First-principles data

When the reaction BuSH → SBu* + H* (by S-H scission, opening one of the surface's Si-O bonds; BuSH = butanethiol) on (101)-oriented α-cristobalite SiO2 with single ≡Si–OH groups at a surface concentration of 4.9 nm⁻² (1.63 nm² cell) is calculated with ωB97M-V//r2SCAN+rVV10 (remark: r2SCAN+rVV10 missed its lab check on barriers), the activation energy Ea referenced to the adsorbed state is 1.98 eV and the ETS − E(separated reactants) is 1.30 eV.

When the reaction Si2H5* → SiH* + SiH4(g) (elimination from an adsorbed fragment; the group's SiH3 leaves with one of its own H atoms) at two bonded surface atoms (Si-Si2H5 and Si-H) on otherwise H-terminated Si(110) (1.25 nm² cell) is calculated with RPBE//r2SCAN+rVV10 (remark: not checked against measurements; no saddle was found), the activation barrier is 1.69 eV.